First-principles data

amorphous In-Ga oxide (In:Ga = 1:2), O atom (neighbours Ga at 1.89 Å (which has 5 O), Ga at 1.91 Å (5 O), In at 2.11 Å (5 O)), defect-free, quenched sample 5, 1 eV broadening, energy scale calibrated to ZnO's measured peak by LAK with a full core hole on r2SCAN geometries (remark: such values missed their lab check; a learned potential made the glass) -> O K-edge XANES onset energy at σ = 0.25 Mb 532.01 eV, intensity-weighted mean energy of the O K-edge absorption (528–548 eV) 538.78 eV, O K-edge XAS peak position (1st of 2 peaks) 534.4 eV, O K-edge XAS peak position (peak 2 of 2) 538.6 eV
amorphous Ga-Zn-O with Ga:Zn = 2:1, O atom (neighbours Ga at 1.83 Å (which has 4 O), Zn at 1.96 Å (4 O), Zn at 2.00 Å (4 O)), melt-quench model no. 4, without defects, 1 eV smearing, energy calibration from the experimental ZnO peak position by r2SCAN with a full core hole (remark: such values missed their lab check; a learned potential made the glass) -> O K-edge XANES onset energy at σ = 0.25 Mb 532.45 eV, intensity-weighted mean energy of the O K-edge absorption (528–548 eV) 538.21 eV, O K-edge XAS peak position (1st of 2 peaks) 534.5 eV, O K-edge XAS peak position (peak 2 of 2) 538.6 eV
amorphous InGaZnO_x (In/Ga/Zn molar ratio 5/1/3), O atom (neighbours Zn at 1.97 Å (which has 4 O), Zn at 2.10 Å (5 O), In at 2.10 Å (6 O), In at 2.15 Å (5 O)), melt-quench model no. 6, without defects, 1 eV smearing, energy calibration from the experimental ZnO peak position by r2SCAN with a full core hole (remark: such values missed their lab check; a learned potential made the glass) -> O K-edge XANES onset energy at σ = 0.25 Mb 531.68 eV, intensity-weighted mean energy of the O K-edge absorption (528–548 eV) 538.64 eV, O K-edge XAS peak position (1st of 3 peaks) 534.2 eV, O K-edge XAS peak position (peak 2 of 3) 537.4 eV, O K-edge XANES peak position (peak 3 of 3) 541.5 eV
InGaZnO₄ quenched into the amorphous state at 270 K ps⁻¹, O atom (of those within 4 Å) whose 1s level changes most at an O vacancy (charge 0) by r2SCAN with a full core hole (remark: such values missed their lab check; a learned potential made the glass; some sites may ionize in a larger cell; some sites aren't minima in HSE06; some sites include a lasting rearrangement of the glass) -> photon energy at which the O K-edge absorption cross-section rises to 0.25 Mb (mean of 32 sites, 1 eV broadening, calibrated on the experimental ZnO peak) 531.67 eV, lower end of the range of oxygen K-edge onsets across 32 sites (defined at 0.25 Mb, 1 eV spectral broadening, energy axis calibrated with the measured ZnO peak) 530.55 eV, O K-edge onset (σ = 0.25 Mb, 1 eV broadening, calibrated to expt. ZnO peak, max. of 32 sites) 532.74 eV, standard deviation (1σ) of the O K-edge absorption onset over 32 sites 0.55 eV, mean E_onset at the O K edge (3 sites bonded to 2 Ga + 1 Zn, threshold 0.25 Mb, broadening 1 eV, calibrated to expt. ZnO peak) 532.40 eV, arithmetic mean of the oxygen K-edge onsets of the 3 sites with bonds to 2 indium, 1 gallium and 1 zinc atoms (defined at 0.25 Mb, 1 eV spectral broadening, energy axis calibrated with the measured ZnO peak) 531.53 eV
amorphous In-Zn oxide (In:Zn = 5:1), O atom (neighbours Zn at 2.04 Å (which has 4 O), In at 2.07 Å (5 O), In at 2.16 Å (6 O), In at 2.52 Å (6 O); 2.38 Å from the defect) at an O vacancy (charge +2; the missing O was bonded to 4 In; nearest metals In at 2.4 Å, In at 2.4 Å, In at 2.5 Å, In at 2.6 Å and Zn at 3.7 Å), 1 eV broadening, energy scale calibrated to ZnO's measured peak by r2SCAN with a full core hole (remark: such values missed their lab check; a learned potential made the glass) -> O K-edge XANES onset energy at σ = 0.25 Mb 531.04 eV, intensity-weighted mean energy of the O K-edge absorption (528–548 eV) 538.40 eV, O K-edge XAS peak position (1st of 4 peaks) 532.9 eV, O K-edge XAS peak position (peak 2 of 4) 535.5 eV, O K-edge XANES peak position (peak 3 of 4) 539.8 eV, energy position of peak 4 of 4 in the O K-edge X-ray absorption near-edge structure 544.8 eV
amorphous Ga-Zn-O with Ga:Zn = 1:1, O atom (neighbours Ga at 1.91 Å (which has 4 O), Ga at 1.92 Å (4 O), Ga at 1.98 Å (4 O); 2.19 Å from the defect) at an O vacancy (charge +2; the missing O was bonded to 3 Ga; nearest metals Ga at 1.8 Å, Ga at 1.8 Å, Ga at 2.3 Å, Zn at 3.3 Å and Zn at 3.4 Å), broadening = 1 eV, energy calibrated to expt. ZnO peak by LAK with a full core hole on r2SCAN geometries (remark: such values missed their lab check; a learned potential made the glass; includes a lasting rearrangement of the glass) -> O K-edge XANES onset energy at σ = 0.25 Mb 532.79 eV, intensity-weighted mean energy of the O K-edge absorption (528–548 eV) 538.41 eV, O K-edge XAS peak position (1st of 2 peaks) 534.2 eV, O K-edge XAS peak position (peak 2 of 2) 536.5 eV
amorphous In-Ga-Zn oxide (In:Ga:Zn = 10:1:1), O atom (neighbours In at 2.06 Å (which has 5 O), In at 2.09 Å (6 O), In at 2.09 Å (6 O); 2.95 Å from the defect) at an O vacancy (charge 0; the missing O was bonded to 4 In; nearest metals In at 1.7 Å, In at 2.0 Å, In at 2.5 Å, In at 2.9 Å and Zn at 3.7 Å), 1 eV broadening, energy scale calibrated to ZnO's measured peak by r2SCAN with half a core hole (remark: such values missed their lab check; a learned potential made the glass) -> O K-edge XANES onset energy at σ = 0.25 Mb 531.15 eV, intensity-weighted mean energy of the O K-edge absorption (528–548 eV) 538.21 eV, O K-edge XAS peak position (1st of 3 peaks) 534.1 eV, O K-edge XAS peak position (peak 2 of 3) 538.3 eV, O K-edge XANES peak position (peak 3 of 3) 541.9 eV
amorphous In-Zn-O with In:Zn = 2:1, O atom (neighbours Zn at 1.93 Å (which has 4 O), Zn at 2.07 Å (3 O), In at 2.16 Å (6 O), In at 2.41 Å (6 O); 3.54 Å from the defect) at an O vacancy (charge 0; the missing O was bonded to 1 In and 2 Zn; nearest metals Zn at 1.7 Å, In at 1.8 Å, Zn at 2.4 Å, In at 3.5 Å and In at 3.5 Å), broadening = 1 eV, energy calibrated to expt. ZnO peak by r2SCAN with half a core hole (remark: such values missed their lab check; a learned potential made the glass; includes a lasting rearrangement of the glass) -> O K-edge XANES onset energy at σ = 0.25 Mb 531.30 eV, intensity-weighted mean energy of the O K-edge absorption (528–548 eV) 538.44 eV, O K-edge XAS peak position (1st of 2 peaks) 533.5 eV, O K-edge XAS peak position (peak 2 of 2) 543.8 eV
amorphous InGaZnO_x (In/Ga/Zn molar ratio 2/3/1), O atom (neighbours Ga at 1.97 Å (which has 5 O), Ga at 2.02 Å (5 O), In at 2.29 Å (6 O), In at 2.31 Å (6 O)), sample from quench run 2, no defects, structurally rearranged to lower energy, line broadening of 1 eV, absolute energy scale set by the measured peak of ZnO by LAK with a full core hole on r2SCAN geometries (remark: such values missed their lab check; a learned potential made the glass) -> O K-edge XANES onset energy at σ = 0.25 Mb 532.27 eV, intensity-weighted mean energy of the O K-edge absorption (528–548 eV) 538.33 eV, O K-edge XAS peak position (1st of 3 peaks) 533.8 eV, O K-edge XAS peak position (peak 2 of 3) 538.3 eV, O K-edge XANES peak position (peak 3 of 3) 542.6 eV
amorphous In-Zn oxide (In:Zn = 1:2), O atom (neighbours Zn at 1.93 Å (which has 4 O), Zn at 1.94 Å (4 O), Zn at 2.01 Å (5 O), Zn at 2.46 Å (4 O)), defect-free, quenched sample 7, rearranged to a lower form, 1 eV broadening, energy scale calibrated to ZnO's measured peak by LAK with a full core hole on r2SCAN geometries (remark: such values missed their lab check; a learned potential made the glass) -> O K-edge XANES onset energy at σ = 0.25 Mb 531.58 eV, intensity-weighted mean energy of the O K-edge absorption (528–548 eV) 538.55 eV, O K-edge XAS peak position (1st of 2 peaks) 533.5 eV, O K-edge XAS peak position (peak 2 of 2) 544.4 eV
amorphous InGaZnO_x (In/Ga/Zn molar ratio 2/1/1), O atom (neighbours In at 2.07 Å (which has 5 O), In at 2.13 Å (6 O), In at 2.24 Å (6 O), In at 2.29 Å (5 O)), melt-quench model no. 5, without defects, 1 eV smearing, energy calibration from the experimental ZnO peak position by LAK with a full core hole on r2SCAN geometries (remark: such values missed their lab check; a learned potential made the glass) -> O K-edge XANES onset energy at σ = 0.25 Mb 531.56 eV, intensity-weighted mean energy of the O K-edge absorption (528–548 eV) 538.39 eV, O K-edge XAS peak position (1st of 2 peaks) 533.0 eV, O K-edge XAS peak position (peak 2 of 2) 538.6 eV
amorphous InGaZnO_x (In/Ga/Zn molar ratio 1/2/1), O atom (of a hydroxyl; neighbours Ga at 1.87 Å (which has 4 O), Zn at 2.10 Å (5 O); H at 0.985 Å; 0.98 Å from the defect) at interstitial H (charge +1; as a hydroxyl; nearest metals Ga at 2.4 Å, Ga at 2.8 Å, Ga at 2.8 Å, Zn at 2.8 Å and Ga at 2.9 Å), broadening = 1 eV, energy calibrated to expt. ZnO peak by r2SCAN with a full core hole (remark: such values missed their lab check; a learned potential made the glass; includes a lasting rearrangement of the glass) -> O K-edge XANES onset energy at σ = 0.25 Mb 533.53 eV, intensity-weighted mean energy of the O K-edge absorption (528–548 eV) 539.54 eV, position of the only O K-edge absorption peak 537.6 eV